formula  system  theory  remark  threshold recoil energy [eV]  ratio of the threshold recoil energy to the frozen-atom removal energy
aminated monoclinic HfO2(001), with 3.8 bridging NH2 and 3.8 bridging OH per nm², then modified (added HF: 5.7 per nm²)  recoil ejection of NH3 from the surface, kick along the outward normal to the group NH3 as a whole, which has no covalent bonds to the surface and whose N lies 0.73 Å below the highest atom, 1.06 nm² cell at 0 K  r2SCAN molecular dynamics  not checked against measurements; the threshold for a recoil of one of its atoms alone could be quite different  0.593  0.85